LiY3GeS7 [P63]; DFT (r2SCAN); mean Bader effective charge Q_B of Li: 0.88 e; mean Bader effective charge Q_B of Y: 2.05 e; mean Bader effective charge Q_B of Ge: 1.45 e; mean Bader effective charge Q_B of S: -1.21 e
BaAu2AlGe [P4/nmm]; DFT (r2SCAN); mean Bader effective charge Q_B of Ba: 1.29 e; mean Bader effective charge Q_B of Au: -1.43 e; mean Bader effective charge Q_B of Al: 1.53 e; mean Bader effective charge Q_B of Ge: 0.04 e
Mg13Ga3 [Amm2]; DFT (r2SCAN); enthalpy of formation: -0.03 eV per atom
Ca3Ir2Si3 [Pnma]; DFT (r2SCAN); mean Bader effective charge Q_B of Ca: 1.36 e; mean Bader effective charge Q_B of Ir: -2.19 e; mean Bader effective charge Q_B of Si: 0.09 e